Computed values

According to GGA-PBE, Zn4CdSSe4 (Imm2, no. 44) has an a-axis length of 4.081 Å, a unit-cell parameter b of 20.35 Å, a lattice parameter c of 5.787 Å, a mass density of 4.989 g/cm^3, a mean NN distance of 2.454 Å and a minimum distance between any two atoms of 2.360 Å.